DFT results

Crystal, Symmetry, Theory, Remark, Result
ordered Hf0.5Zr4.5Sn, "P4/mmm, #123", r²SCAN, -, CIELAB lightness L* 79; a* value 0.00; CIE 1976 b* coordinate 3; CIELAB chroma 3
Sc4SnCBi, Cmcm, r²SCAN, -, DOS at E_F 0.71 per eV per atom
KCaVCl6, P-31c, r²SCAN+U+rVV10, -, formation energy from the elements -2.1 eV/atom
MgPd5Ga, P4/mmm, r²SCAN, -, "ε″ (interband, 3 eV) 10; ε″ (interband, 5 eV) 4.6"
CaLaMnCrO6, "Pc, #7", r²SCAN+U shifted to the HSE06 gap, -, "n(0) 2.30; optical dielectric constant 5.29; refractive index n (λ = 589 nm) 2.40; static electronic birefringence 0.009; 589 nm birefringence 0.010; E_onset (direct absorption, α = 1/μm) 3.50 eV"
Sr5Ir2Ga5, "C2/m, #12", r²SCAN, -, reflectance (λ = 450 nm) 47 %; reflectance (λ = 550 nm) 50 %; reflectance (λ = 633 nm) 52 %; reflectance (λ = 650 nm) 55 %
Mg5Au3Zn, "P6_3/mcm, #193", r²SCAN, -, Mg–Au nearest-neighbor distance 2.70 Å; d_NN(Mg–Mg) 2.87 Å; d_NN(Zn–Zn) 2.87 Å
CaIrGaAl3, "Pmma, #51", r²SCAN, -, cell volume per atom 18 Å3/atom
Ag6AuS4, Cm, r²SCAN, -, cell volume per atom 20 Å3/atom
AgCrSnS3, Cmcm, HSE06, -, theoretical direct gap E_g^dir 1.38 eV; theoretical E_g^SOC 1.01 eV
MgNiPdZn, "I-4m2, #119", r²SCAN, -, mean atoms-in-molecules (AIM) basin volume for Mg 5.1 Å^3; mean atoms-in-molecules (AIM) basin volume for Ni 15.6 Å^3; mean atoms-in-molecules (AIM) basin volume for Pd 20.5 Å^3; mean atoms-in-molecules (AIM) basin volume for Zn 13.2 Å^3
Y5Mn2Te2, "Cmcm, #63", r²SCAN+rVV10, -, stiffness coefficient c44 44.5 GPa; stiffness coefficient c55 38.6 GPa; stiffness coefficient c66 35.1 GPa
CaPd5Au7, Imm2, r²SCAN, -, volume-normalized absorption cross section of a small nanosphere in water (400–700 nm) 21 μm²/μm³; volume-normalized absorption cross section of a small nanosphere in water (700–1350 nm) 5.9 μm²/μm³
Ba2Mn2PO3F7, "P2_1/c, #14", r²SCAN+U, -, P–O nearest-neighbor distance 1.50 Å; P–F nearest-neighbor distance 1.60 Å; Mn–F nearest-neighbor distance 2.06 Å; Ba–F nearest-neighbor distance 2.59 Å
V3Ga2Al, Cmmm, r²SCAN, -, V 3d orbital occupancy per atom 3.9; centroid of the occupied V 3d PDOS (E_F = 0) -2.04 eV; Ga 4s orbital occupancy per atom 1.1; centroid of the occupied Ga 4s PDOS (E_F = 0) -7.60 eV; Ga 4p orbital occupancy per atom 2.5; centroid of the occupied Ga 4p PDOS (E_F = 0) -3.87 eV
ZrCu9In2, "R-3m, #166", r²SCAN, -, d_NN(Cu–Cu) 2.44 Å; Cu–In nearest-neighbor distance 2.80 Å; Zr–Cu nearest-neighbor distance 2.84 Å
FrSbO(OH)4, P-1, r²SCAN, -, O–H nearest-neighbor distance 0.97 Å; Sb–O nearest-neighbor distance 1.97 Å; Fr–O nearest-neighbor distance 3.10 Å
TiV2Ru, "F-43m, #216", r²SCAN, -, saturation magnetization 0.33 T; spin polarization P at the Fermi energy -54 %
Na3HoEr2Te6, "C2/m, #12", HSE06, 4f levels left out, theoretical direct gap E_g^dir 2.50 eV; theoretical E_g^SOC 1.50 eV; theoretical smallest same-k valence-to-conduction gap with SOC 2.36 eV
CsHgSbCl6, "P312, #149", r²SCAN+rVV10, -, Sb 5p orbital occupancy per atom 1.9; Cl 3p orbital occupancy per atom 5.5; Cl 3p-band center vs. VBM (occupied states) -2.16 eV
C24H24CoN6O4, "P-1, #2", r²SCAN+rVV10, -, stiffness coefficient c24 -11.1 GPa; stiffness coefficient c25 -5.0 GPa; stiffness coefficient c26 14.3 GPa; stiffness coefficient c34 -10.0 GPa; stiffness coefficient c35 3.7 GPa; stiffness coefficient c36 -1.7 GPa
Pd5Zn2As, Pbam, r²SCAN, -, mean atoms-in-molecules (AIM) basin volume for Pd 16.0 Å^3; mean atoms-in-molecules (AIM) basin volume for Zn 11.3 Å^3; mean atoms-in-molecules (AIM) basin volume for As 14.3 Å^3
SrAuF6, "P-1, #2", r²SCAN shifted to the HSE06 gap, -, index of refraction at 41° to the b-axis for a wavelength of 589 nm 1.80; RI at 589 nm (vibration direction 10° from a) 1.83; index of refraction at 49° to the b-axis for a wavelength of 589 nm 2.38
Nb2Rh5Si, Pbam, r²SCAN, -, CIELAB lightness L* 79; a* value 0.00; CIE 1976 b* coordinate -1; CIELAB chroma 1